{"formula": "amorphous Ga-Zn oxide (Ga:Zn = 1:5)", "case": "O atom (of a hydroxyl; neighbours Ga at 1.93 Å (which has 4 O), Zn at 2.07 Å (4 O), Zn at 2.31 Å (5 O); H at 0.969 Å; 0.97 Å from the defect) at interstitial H (charge +1; as a hydroxyl; nearest metals Ga at 2.5 Å, Zn at 2.6 Å, Zn at 2.9 Å, Zn at 2.9 Å and Zn at 3.0 Å), 1 eV broadening, energy scale calibrated to ZnO's measured peak", "xc": "r2SCAN with half a core hole", "remark": "such values missed their lab check; a learned potential made the glass", "oxygen K-edge XAS onset (0.25 Mb cross-section threshold) [eV]": 534.42, "O K-edge XAS intensity-weighted average energy (IWAE, 528–548 eV) [eV]": 540.23, "O K-edge XAS peak position (1st of 2 peaks) [eV]": 539.1, "photon energy of O K-edge absorption peak 2 of 2 [eV]": 541.3}
{"formula": "amorphous In-Ga-O with In:Ga = 1:5", "case": "O atom (of a hydroxyl; neighbours Ga at 2.10 Å (which has 6 O), In at 2.13 Å (6 O), In at 2.33 Å (5 O); H at 0.980 Å; 0.98 Å from the defect) at interstitial H (charge +1; as a hydroxyl; nearest metals Ga at 2.3 Å, In at 2.4 Å, Ga at 2.5 Å, In at 2.7 Å and Ga at 2.8 Å), smeared by 1 eV, energy axis anchored to the peak position measured for ZnO", "xc": "r2SCAN with a full core hole", "remark": "such values missed their lab check; a learned potential made the glass", "oxygen K-edge XAS onset (0.25 Mb cross-section threshold) [eV]": 533.40, "O K-edge XAS intensity-weighted average energy (IWAE, 528–548 eV) [eV]": 539.52, "O K-edge XAS peak position (1st of 3 peaks) [eV]": 535.0, "photon energy of O K-edge absorption peak 2 of 3 [eV]": 537.5, "photon energy at the 3rd of 3 O K-edge absorption maxima [eV]": 540.0}
{"formula": "melt-quenched amorphous InGaZnO₄ (quench rate 270 K/ps)", "case": "O atom (neighbours Ga at 1.82 Å (which has 4 O), Ga at 1.86 Å (4 O), Zn at 1.98 Å (5 O); 3.28 Å from the defect) at an O vacancy (charge 0; the missing O was bonded to 2 In and 2 Zn; nearest metals In at 1.4 Å, Zn at 2.0 Å, Zn at 2.0 Å, Zn at 3.3 Å and Ga at 3.3 Å), smeared by 1 eV, energy axis anchored to the peak position measured for ZnO", "xc": "LAK with a full core hole on r2SCAN geometries", "remark": "such values missed their lab check; a learned potential made the glass; the structure isn't a minimum in HSE06; includes a lasting rearrangement of the glass", "oxygen K-edge XAS onset (0.25 Mb cross-section threshold) [eV]": 532.56, "O K-edge XAS intensity-weighted average energy (IWAE, 528–548 eV) [eV]": 538.81, "O K-edge XAS peak position (1st of 2 peaks) [eV]": 535.1, "photon energy of O K-edge absorption peak 2 of 2 [eV]": 537.5}
{"formula": "amorphous In-Zn oxide (In:Zn = 1:5)", "case": "O atom (neighbours Zn at 1.94 Å (which has 4 O), Zn at 1.96 Å (4 O), Zn at 1.96 Å (4 O), Zn at 2.03 Å (5 O)), defect-free, quenched sample 5, 1 eV broadening, energy scale calibrated to ZnO's measured peak", "xc": "LAK with a full core hole on r2SCAN geometries", "remark": "such values missed their lab check; a learned potential made the glass", "oxygen K-edge XAS onset (0.25 Mb cross-section threshold) [eV]": 532.14, "O K-edge XAS intensity-weighted average energy (IWAE, 528–548 eV) [eV]": 538.66, "O K-edge XAS peak position (1st of 3 peaks) [eV]": 534.5, "photon energy of O K-edge absorption peak 2 of 3 [eV]": 537.3, "photon energy at the 3rd of 3 O K-edge absorption maxima [eV]": 543.1}
{"formula": "amorphous Ga-Zn-O with Ga:Zn = 5:1", "case": "O atom (neighbours Ga at 1.82 Å (which has 4 O), Ga at 1.91 Å (5 O), Ga at 2.01 Å (6 O)), undefected host, quenched structure no. 7, broadening width 1 eV, energies corrected to reproduce the experimental peak in ZnO", "xc": "r2SCAN with half a core hole", "remark": "such values missed their lab check; a learned potential made the glass", "oxygen K-edge XAS onset (0.25 Mb cross-section threshold) [eV]": 533.00, "O K-edge XAS intensity-weighted average energy (IWAE, 528–548 eV) [eV]": 539.52, "O K-edge XAS peak position (1st of 3 peaks) [eV]": 535.4, "photon energy of O K-edge absorption peak 2 of 3 [eV]": 538.7, "photon energy at the 3rd of 3 O K-edge absorption maxima [eV]": 540.0}
{"formula": "amorphous Ga-Zn oxide (Ga:Zn = 2:1)", "case": "O atom (neighbours Ga at 1.86 Å (which has 4 O), Ga at 1.87 Å (4 O), Ga at 1.90 Å (5 O)), defect-free, quenched sample 6, 1 eV broadening, energy scale calibrated to ZnO's measured peak", "xc": "r2SCAN with a full core hole", "remark": "such values missed their lab check; a learned potential made the glass", "oxygen K-edge XAS onset (0.25 Mb cross-section threshold) [eV]": 533.18, "O K-edge XAS intensity-weighted average energy (IWAE, 528–548 eV) [eV]": 538.74, "O K-edge XAS peak position (1st of 2 peaks) [eV]": 534.6, "photon energy of O K-edge absorption peak 2 of 2 [eV]": 537.9}